Task: estimate the r2SCAN meta-GGA result for trigonal CaIr2As2 in P3221.
Answer: average partial charge on calcium by Bader partitioning 1.48 e, average partial charge on iridium by Bader partitioning -0.62 e and average partial charge on arsenic by Bader partitioning -0.12 e

Q: What does r2SCAN meta-GGA give for monoclinic La5Al in C2/m?
A: The formation enthalpy is -0.12 eV/atom.